DFT results

Compound & Symmetry & Theory & Remark & Result \\
\hline
erbium mercury sulfide Er$_{4}$HgS$_{2}$ & Cmcm, no. 63 & r²SCAN & 4f moments left out & magnetic moment per atom 0.0 μB/atom \\
pyrite-type PdN$_{2}$ & Pa$\bar{3}$, no. 205 & r²SCAN & - & mean atomic volume 11 Å³ per atom \\